First-principles data

The initial uptake of SiH4 with no inhibitor on Si0.5Ge0.5(100)-(2×1), with one Cl on each dimer atom versus amorphous SiO2 with 4.1 OH per nm² (precursor at 10 Pa) was studied in transition-state theory on HSE06-D3(BJ)//r²SCAN+rVV10 (no better than guessing on published processes) (remark: r2SCAN+rVV10 missed its lab check on sticking probabilities; first steps on ideal surfaces, not a film's selectivity; one patch of a glass that a learned potential made; the limits are for a further step that takes 1 s or no time; the slab has a lower form; this approach missed its lab check on selectivity), where its lower limit of log10 of the uptake rate on Cl-terminated SiGe over that on SiO2 (400 °C) equals -6.6, its lower limit of log10 of the uptake rate on Cl-terminated SiGe over that on SiO2 (500 °C) equals -7.4, its lower limit of log10 of the uptake rate on Cl-terminated SiGe over that on SiO2 (600 °C) equals -8.1, its upper limit of log10 of the uptake rate on Cl-terminated SiGe over that on SiO2 (400 °C) equals 0.9, its upper limit of log10 of the uptake rate on Cl-terminated SiGe over that on SiO2 (500 °C) equals 0.9 and its upper limit of log10 of the uptake rate on Cl-terminated SiGe over that on SiO2 (600 °C) equals 0.9.